α-cristobalite SiO2(101) with 4.9 F per nm², after replacing 3.7 O per nm² by 2 F each, reaction O(surface) + F2(g) → 2 F(surface) + 1/2 O2(g), 1.63 nm² cell by HSE06//r2SCAN+rVV10 (remark: not checked against measurements) -> mean reaction energy (from zero up to this coverage) -3.87 eV